Calculated properties

Q: What does r2SCAN+D3(BJ) give for a neutral interstitial Li atom in Sb3AsTe3 [C2/m, No. 12] (periodic cell with 42 atoms)?
A: The N(E) within ~0.4 eV of EF is 0.344 states/eV per atom.

Q: What does r²SCAN give for a neutral Ge antisite on the Al site in hafnium aluminum germanide Hf4AlGe7 [C2, No. 5] (periodic cell with 48 atoms)?
A: The displacement d_max of the most displaced host atom is 0.077 Å.